{"formula": "TaWMo", "sg": "Cmmm", "xc": "PBE", "remark": "doubtful: it includes the strain energy of another functional's geometry", "enthalpy of mixing ΔH_mix from the Fmmm end members W2Mo and Ta2Mo [meV per atom]": -68.98}